First-principles data

| Compound | Space group | Case | Method | Result |
|---|---|---|---|---|
| Ca2Pd4SnGeSi2 | P4mm | 1 + 1 superlattice | rMS-RPBEl | DOS within ~0.4 eV of E$_{F}$ 0.488 states/eV per atom |
| ZrS | No. 194 | - | r²SCAN | DOS within ~0.4 eV of E$_{F}$ 0.380 states/eV per atom |
| InBiTeSe | No. 166 | 2 + 2 superlattice | PBEsol | Voigt–Reuss–Hill shear modulus 22.79 GPa; isotropic Young's modulus in the Voigt–Reuss–Hill (VRH) scheme 57.69 GPa; elastic stiffness c11 74.99 GPa; elastic stiffness c12 22.98 GPa; elastic stiffness c13 31.83 GPa; elastic stiffness c33 49.70 GPa |
| Ti$_{2}$C | No. 141 | - | r²SCAN | DOS within ~0.4 eV of E$_{F}$ 0.675 states/eV per atom |